First-principles data

- Pb3SSeTe in P3m1: DFT-PBE lattice constant a 4.427 Å, lattice constant c 10.85 Å